At the one-shot HSE06 on r2SCAN+rVV10 orbitals and geometries level, a free-standing (101) slab of polar orthorhombic (Pca21) HfO$_2$ with 4 cation layers (polar axis along c, clean surfaces) (remark: not checked against measurements) shows an energy of the crystal that it was cut from relative to the bulk monoclinic (P21/c) phase of 71.9 meV per cation.